| compound | symmetry | case | method | ionization potential (IP) [eV] |
|---|---|---|---|---|
| (010)-oriented H₄Rb₂Zn surface | No. 62 | top layer H, then Rb₂ZnH₂, from the bulk band edges | HSE06 | 5.67 |
| (10-1)-oriented monoclinic silver(II) oxide surface | - | top layer O, then 2 Ag, from the bulk band edges | HSE06 | 6.20 |
| (110)-oriented CoF₅Sr surface | No. 15 | top layer F, then F and Sr, from the bulk band edges | HSE06 | 9.73 |
| (11-20)-oriented O₆PtSr₃Zn surface | No. 167 | top layer 2 Sr, then 2 O, from the bulk band edges | HSE06 | 3.91 |
| (001)-oriented CdCu₄S₈Sn₂Zn surface | No. 111 | top layer a half-occupied layer of Cu, then 2 S and ZnSn, from the bulk band edges | HSE06 | 5.51 |
| BiTiSbO6 | P-31c | (10-10) surface, ending in half a plane of Bi2O4 over TiSb, from the bulk band edges | r²SCAN | 5.88 |
| (11-1)-oriented Ag₂Al₂STe₃ surface | No. 5 | top layer AgAlTe, then S, from the bulk band edges | r2SCAN+rVV10 | 5.46 |
| (102)-oriented LiORb surface | No. 62 | top layer Li, then Rb, from the bulk band edges | r²SCAN | 2.87 |
| (01-1)-oriented IrO₉P₃ surface | No. 2 | top layer O, then P, from the bulk band edges | HSE06 | 8.79 |
| bismuth oxide (Bi₂O₃) | No. 114 | (101) slab, top layer Bi, then O, from the bulk band edges | r²SCAN | 5.18 |
| vanadium monoselenide (VSe) | No. 194 | (10-12) slab, top layer Se, then 2 V, from the bulk band edges | HSE06 | 5.09 |
| (001)-oriented double perovskite AlCa₂O₆Ta surface | - | top layer Ca₂O₂, then 2 O, from the bulk band edges | HSE06 | 5.55 |
| (110)-oriented CoF₉Ga₂ surface | No. 12 | top layer a half-occupied layer of F, then CoF, from the bulk band edges | HSE06 | 11.28 |
| (101)-oriented EuGeLi₂S₄ surface | No. 121 | top layer a half-occupied layer of Eu, then S, from the bulk band edges | r²SCAN | 2.78 |
| (110)-oriented Ba₄OP₂ surface | No. 64 | top layer a half-occupied layer of O, then P, from the bulk band edges | HSE06 | 3.20 |
| Rb2MnCl4 | I4/mmm | (110) surface, ending in half a plane of Cl over Rb2MnCl2, from the bulk band edges | r2SCAN+U+rVV10 | 6.81 |
| BaAu2O4 | I41/a | (101) surface, ending in half a plane of Au over Ba, from the bulk band edges | r²SCAN | 4.51 |
| PtVO4 | I41md | (110) surface, ending in 2 O over PtV, from the bulk band edges | r²SCAN | 6.52 |
| KLi3GeO4 | P-1 | (001) surface, ending in O over O and Li, from the bulk band edges | r²SCAN | 6.08 |
| Zr2(PO4)2(SeO4) | Cc | (001) surface, ending in O over Zr, from the bulk band edges | HSE06 | 9.10 |
| HfSnO4 | Cmmm | (110) surface, ending in O over Sn, from the bulk band edges | r²SCAN | 8.41 |
| iron pyroborate (Fe₂B₂O₅) | No. 2 | (01-1) slab, top layer O, then Fe, from the bulk band edges | HSE06 | 5.37 |
| (001)-oriented O₁₀UV₃ surface | No. 2 | top layer O, then O, from the bulk band edges | r2SCAN+U | 7.68 |
| (10-11)-oriented Al₃Ba₃P₅ surface | No. 167 | top layer Al, then Al and P, from the bulk band edges | r2SCAN+rVV10 | 4.79 |